First-principles data

According to r2SCAN on PBEsol geometries, a random distribution of silicon vacancies in cubic osmium monosilicide (Pm3̄m) (12% of Si sites, equivalent to 6.1 per 100 total lattice sites) has an approx. Si share of PDOS(E_F) of 4 % and an approx. Os share of PDOS(E_F) of 96 %.
At the r2SCAN+rVV10 level, polar orthorhombic Hf₀.₅Zr₀.₅O₂ whose cation sites are 6.25% Y and 6.25% Ga, with 3.12% of the O sites vacant to compensate (stress-free, Hf₁₄Zr₁₄Y₂Ga₂O₆₂ SQS supercell, one configuration) shows an average effective coordination number of Y of 6.6, a mean bond length at Y sites of 2.271 Å, an average effective coordination number of Hf of 6.6, a mean bond length at Hf sites of 2.126 Å, an average effective coordination number of Zr of 6.5 and a mean bond length at Zr sites of 2.136 Å.
According to r2SCAN+rVV10, tetragonal P42/nmc Hf₀.₅Zr₀.₅O₂ with Ca substituting 6.25% of the cation sites and charge-compensating vacancies on 3.12% of the O sites (polar-phase (001) in-plane lattice, ε_∥ = -2%, this phase in its lowest-energy epitaxial orientation, single quasirandom Hf₁₅Zr₁₅Ca₂O₆₂ supercell) (remark: the tetragonal cell is distorted, and is tetragonal only on average) has a mean Bader charge on Ca atoms of 1.60 e, a mean Bader charge on Hf atoms of 2.72 e, a mean Bader charge on Zr atoms of 2.69 e and a mean Bader charge on O atoms of -1.36 e.
According to RPBE//rev-vdW-DF2, the reaction Al(N(CH3)2)Cl* → AlCl* + N(CH3)2* on Al-terminated Al3Ta(110) has an activation barrier relative to the adsorbed reactant of 1.07 eV.
According to LAK on r2SCAN geometries, a Zn atom (bonded to 4 O; 3.39 Å from the defect) at interstitial H (charge +1; as a hydroxyl; nearest metals Zn at 2.5 Å, Zn at 2.5 Å, Zn at 2.6 Å, Zn at 2.7 Å and Zn at 2.8 Å) in non-crystalline In-Zn oxide of metal composition In:Zn = 1:5 (remark: such values missed their lab check; a learned potential made the glass; includes a lasting rearrangement of the glass) has a C_Q (e²qQ/h) of ⁶⁷Zn of -16.5 MHz.
At the ωB97X-D3(BJ) level, gaseous HOI⁺ (doublet, cation of: hypoiodous acid) shows a r(O-H) of 0.978 Å, a r(O-I) of 1.876 Å and a ∠H–O–I of 112 deg.
At the PBEsol on r2SCAN geometries level, interstitial Sn diffusion in hexagonal pentatitanium trisilicide (P6₃/mcm) (remark: not checked against measurements; a structure wasn't relaxed in its final electronic state) shows a diffusion barrier along [001] of 2.87 eV, an upper-bound activation energy for migration in three dimensions of 5.67 eV, a solution energy at the highest saddle point, relative to bulk Sn of 3.72 eV, a ΔE (true interstitial − most stable form, on a host atom's site) of 1.18 eV and an activation energy for migration as a true interstitial, with no stop on a host atom's site of 1.69 eV.
According to r2SCAN+rVV10, a ferroelectric o-phase (Pca21) Hf₀.₅Zr₀.₅O₂ (001) layer between two grounded Mo-terminated MoN (0001) contacts (8 cation planes thick, ordered alloy, NiAs-type MoN strained to fit the film, abrupt single-domain model, polarization counted from cubic fluorite, at the interface that the polarization points away from) (remark: not checked against measurements; the electrode is strained by up to 8.1%) has an out-of-plane separation Δz between the film's outermost cations and the electrode's terminating plane of 2.91 Å, a rumpling of the electrode's first atomic plane of 0.05 Å, a σ_Bader (electrode half next to the interface) of 3.35 e/nm², an average net Bader charge of the outermost O in the film of -1.26 e and a z(outermost O) − z(outermost cations) in the film (z pointing outward) of 1.36 Å.